Calculated properties

When an O atom (neighbours Zn at 1.96 Å (which has 4 O), Zn at 2.14 Å (4 O), In at 2.14 Å (6 O), In at 2.21 Å (3 O); 2.95 Å from the defect) at an O vacancy (charge 0; the missing O was bonded to 2 In and 1 Zn; nearest metals In at 1.6 Å, In at 1.9 Å, Zn at 3.4 Å, Zn at 3.4 Å and Zn at 3.5 Å) in amorphous InGaZnO4 with a low mass density of 5.53 g cm⁻³ (convolved with a 1 eV broadening function, energies calibrated on the observed peak of ZnO) is calculated with r2SCAN with half a core hole (remark: such values missed their lab check; a learned potential made the glass), the leading-edge position of the O K-edge XAS at σ_abs = 0.25 Mb is 531.48 eV, the centroid energy of the O K-edge absorption spectrum between 528 and 548 eV is 538.14 eV, the photon energy of the 1st of 2 absorption maxima at the oxygen K edge is 534.0 eV and the absorption peak position E_peak at the O K edge (peak 2 of 2) is 536.4 eV.

We ran r2SCAN with a full core hole on an O atom (neighbours Ga at 1.93 Å (which has 5 O), In at 2.12 Å (6 O), In at 2.23 Å (6 O), In at 2.26 Å (6 O)) in amorphous In-Ga oxide (In:Ga = 2:1) (defect-free, quenched sample 3, 1 eV broadening, energy scale calibrated to ZnO's measured peak) (remark: such values missed their lab check; a learned potential made the glass) and found that its leading-edge position of the O K-edge XAS at σ_abs = 0.25 Mb is 532.00 eV, its centroid energy of the O K-edge absorption spectrum between 528 and 548 eV is 538.37 eV, its photon energy of the 1st of 3 absorption maxima at the oxygen K edge is 534.5 eV, its absorption peak position E_peak at the O K edge (peak 2 of 3) is 536.4 eV and its position of the 3rd of 3 oxygen K-edge X-ray absorption peaks is 538.8 eV.